[r²SCAN+rVV10] TiSTe [P3̄m1], (0001)-plane biaxial strain: -1.5%: strain component in the direction normal to (0001) = 0.853 %
[HSE06] HfSiGe₂O₈ [Cmmm]: calculated E_g (direct) = 4.287 eV
[BEEF-vdW] VRh [Cmmm]: average DOS within approximately ±0.2 eV of the Fermi level = 0.759 states/eV per atom, ⟨v_F⟩ = 2.766 10⁵ m/s
[vdW-DF2] AlIrRuHf [F4̄3m]: volume = 16 Å³ per atom